{"formula": "In₂BPSb₂", "sg": "P3m1, trigonal", "xc": "GGA-PBE", "N(E) within ~0.2 eV of E_F [states/eV per atom]": 0.145, "Voigt–Reuss–Hill shear modulus [GPa]": 24.41, "E_VRH [GPa]": 63.51, "elastic stiffness constant C11 [GPa]": 78.28, "elastic stiffness constant C12 [GPa]": 36.89, "elastic stiffness constant C13 [GPa]": 34.73}